Simulation summary

[HSE] CoHfSi (No. 62), Mo_Co center, 1 in 8: energy of substitution = 0.86 eV
[HSE] γ-TiAl (P4/mmm), Sn substituting for Ti, 1 in 16 (remark: doubtful: it includes the strain energy of another functional's geometry): energy of substitution = 0.89 eV
[DFT-LDA] gamma-GaSe (R3m), Ir substituting for Se (site 1 of 2), 1 in 14 (remark: doubtful: it includes the strain energy of another functional's geometry): energy of substitution = 3.09 eV
[GGA-PBEsol] O2Se3Y4 (No. 12), P_Se center (6-fold site), 1 in 9: energy of substitution = -0.07 eV
[WC] plattnerite (lead(IV) oxide), S_O center, 1 in 16 (remark: doubtful: it includes the strain energy of another functional's geometry): energy of substitution = 1.85 eV
[DFT-LDA] NbMo2Se2Te4 (P3m1), I substituting for Te (site 3 of 4), 1 in 16 (remark: doubtful: it includes the strain energy of another functional's geometry): energy of substitution = 0.00 eV
[DFT-LDA] CuGaHg2Se4 (No. 121), Na_Hg center, 1 in 8 (remark: doubtful: it includes the strain energy of another functional's geometry): energy of substitution = -0.86 eV
[r²SCAN] Ti4NbNi3Ge4 (Pm), Au substituting for Ni (3-fold site), 1 in 6: energy of substitution = 0.57 eV
[r2SCAN+D3(BJ)-ATM+SOC] Hf5Sn3 (No. 193), Nb_Hf center (8-fold site), 1 in 20 (remark: doubtful: it includes the strain energy of another functional's geometry): energy of substitution = 0.10 eV
[DFT-LDA] InS6Sc3 (No. 146), Sb_S center (site 2 of 2), 1 in 24 (remark: doubtful: it includes the strain energy of another functional's geometry): energy of substitution = 3.36 eV
[MACE-MPA-0 (machine-learned potential)] MoNbS2Se2 (No. 156), Sb_Se center (next to 3 Nb), 1 in 8 (remark: doubtful: it includes the strain energy of another functional's geometry): energy of substitution = 1.43 eV
[PET-OMat-S (machine-learned potential)] CuSbSe (No. 198), Sn_Sb center, 1 in 8: energy of substitution = -0.38 eV
[r²SCAN] BaLa2MgO5 (No. 71), Cs_Ba center, 1 in 5: energy of substitution = 4.26 eV
[GGA-PBEsol] MoTa3Zn8 (No. 156), Ga_Zn center (site 1 of 4), 1 in 24: energy of substitution = -0.37 eV
[r2SCAN+D3(BJ)-ATM] MoSi7C8 (I-4m2), Ga substituting for Si (site 2 of 2), 1 in 14: energy of substitution = 0.88 eV
[r²SCAN] AlB2-type TiB2 (P6/mmm), Rh substituting for Ti, 1 in 8: energy of substitution = 4.15 eV
[HSE] Al4NiPt4Ru3 (No. 8), Pb_Pt center (next to 3 Al and 5 Ru), 1 in 12 (remark: doubtful: it includes the strain energy of another functional's geometry): energy of substitution = 1.59 eV
[PET-OMAD-S (machine-learned potential)] Cd2HgMgSe4 (No. 121), Ag_Mg center, 1 in 4: energy of substitution = 2.72 eV
[r2SCAN+SOC] PPdSc (No. 157), Pt_Pd center, 1 in 9 (remark: doubtful: it includes the strain energy of another functional's geometry): energy of substitution = -0.02 eV
[SevenNet-0 (machine-learned potential)] Cu2Ge2Np (No. 139), Ni_Cu center, 1 in 10: energy of substitution = -0.86 eV
[DFT-LDA] scandium(III) selenide (No. 166), As_Se center (6-fold site), 1 in 21 (remark: doubtful: it includes the strain energy of another functional's geometry): energy of substitution = 1.68 eV
[GGA-PBEsol] Al2Ga2Rh3 (No. 166), Sn_Al center, 1 in 8: energy of substitution = 1.17 eV
[GGA-PBEsol] Al2CaMgZn2 (No. 164), Ga_Zn center, 1 in 12: energy of substitution = -0.28 eV
[HSE] AsIrZr (No. 157), Ge_As center (next to 3 Ir and 6 Zr), 1 in 9: energy of substitution = 0.06 eV